| Compound | Symmetry | System | lab value | Functional | Remark | Result |
|---|---|---|---|---|---|---|
| CuPt-ordered InGaAs$_2$ | - | +2% (0001) biaxial strain | - | PBE+D3(BJ) | - | volume 26.5 Å³/atom |
| HgZnTe$_2$ | P$\bar{4}$m2 | - | - | DFT (PBEsol) | - | volume 31.1 Å³/atom |
| ScInO$_3$ | R3c | - | - | SevenNet-l3i5 (machine-learned potential) | without LO-TO splitting | highest zone-center phonon 595 cm-1 |
| Mo$_5$B$_6$ | Cmmm | +3% (010) biaxial strain | - | PET-OMat-S (machine-learned potential) | - | volume 10.3 Å³/atom |
| Sc<sub>2</sub>BiLaO<sub>6</sub> | P3m1 | - | - | DFT (PBEsol) | - | electron effective mass 0.60 m_e |
| ZrSiC$_2$ | P6$_3$mc | - | - | GW (G₀W₀@PBE) | - | calculated smallest direct gap 1.184 eV |
| AuAg$_3$Sn$_4$ | P2/m | - | - | PET-OMAD-S (machine-learned potential) | - | lowest optical phonon at the zone centre (negative if imaginary) 25.56 cm⁻¹ |
| Ge$_2$SiN$_4$ | Cc | - | - | DFT (PBEsol) | - | electron effective mass 0.30 m_e |
| AlGa$_4$PAs$_4$ | Cm | - | - | PBEsol+D3 | - | formation energy -0.36 eV/atom |
| Al$_2$SeS | - | 2D slab | - | DFT (PBEsol) | - | height between the outermost atoms 4.820 Å; lattice constant a 3.642 Å; mean distance from the Al site to its 4 nearest neighbours 2.432 Å |
| HfZr$_2$TiSi$_4$ | Pm | +2% (001) biaxial strain | - | DFT (PBE) | - | lattice constant a 5.343 Å; lattice constant b 3.836 Å; lattice constant c 6.771 Å; density 6.236 g/cm³; mean distance to the nearest neighbour 2.603 Å; shortest distance from Ti to its first shell of neighbours 2.649 Å |
| InAlPSb | R3m | +2% (0001) biaxial strain | - | DFT-LDA | - | volume 27.3 Å³/atom |
| GeHf$_2$O$_6$ | C222 | +1.5% (100) biaxial strain | - | r2SCAN+rVV10 | - | calculated smallest direct gap 4.835 eV |
| InGa3Se4 | Cm | - | - | r2SCAN+D3(BJ) | - | shortest distance from Ga to its first shell of neighbours 2.441 Å; longest distance from Ga to its first shell of neighbours 2.578 Å |
| ZrNb3Al2C2 | P3m1 | at 1.5 GPa | - | SCAN | - | density of states within about 0.2 eV of the Fermi level 0.367 states/eV per atom |
| Li$_3$Fe$_4$SnO$_8$ | P$\bar{1}$ | - | - | PBE+U | - | formation energy -1.86 eV/atom |
| ZrPdTe$_2$S$_2$ | P2/m | - | - | rev-vdW-DF2 | - | density of states within about 0.2 eV of the Fermi level 0.312 states/eV per atom |
| CaRuO$_3$ | I4/mcm | - | - | DFT (PBE) | - | formation energy -1.79 eV/atom |
| m-HfO$_2$ | - | - | formation enthalpy = -1144.7 kJ/mol (monoclinic, 298 K) | DFT (PBE) | doubtful: it includes the strain energy of another functional's geometry | formation energy -3.53 eV/atom |
| GeSi$_7$ | Pm | - | - | DFT-LDA | - | calculated band gap 0.23 eV |
| Pb3Hg3Se2Te4 | P3m1 | - | - | PBE+D3(BJ) | doubtful: it includes the strain energy of another functional's geometry | formation energy -0.13 eV/atom |
| Al$_3$As$_2$Sb | P3m1 | -0.75% axial strain in the [1$\bar{1}$00] direction | - | DFT (PBEsol) | - | volume 24.9 Å³/atom |
| Ga$_2$AlAs$_3$ | I$\bar{4}$m2 | - | - | DFT-LDA | - | lowest optical phonon at the zone centre (negative if imaginary) 72.85 cm⁻¹ |
| Na$_2$Cd$_3$Te$_4$ | P$\bar{4}$3m | - | - | DFT-LDA | doubtful | volume 31.8 Å³/atom |
| Mg2SSe | P-4m2 | -1.6% uniaxial strain along [001] | - | SevenNet-l3i5 (machine-learned potential) | - | volume 24.9 Å³/atom |
| Al$_6$N$_5$As | P3m1 | - | - | DFT (PBEsol) | - | volume 12.3 Å³/atom |
| MgZnTi$_2$O$_6$ | R3 | - | - | DFT (PBEsol) | - | volume 10.2 Å³/atom |
| rocksalt MgS | - | - | bulk modulus = 78.9 GPa | DFT (PBEsol) | - | bulk modulus 79 GPa |
| Cs$_4$BiTaCl$_{12}$ | R$\bar{3}$m | - | - | PW91 | doubtful | electron effective mass 4.75 m_e |
| Mn$_3$Pt | P6$_3$/mmc | +3% axial strain in the [1$\bar{1}$00] direction | - | DFT (PBE) | doubtful: it includes the strain energy of another functional's geometry | energy relative to the unstrained cell -4.021 meV/atom |
| In2GaAlO6 | P-6m2 | - | - | SevenNet-l3i5 (machine-learned potential) | - | bulk modulus 171 GPa |
| Be12Co | I4/mmm | - | - | r2SCAN+rVV10 | - | density of states within about 0.4 eV of the Fermi level 0.154 states/eV per atom |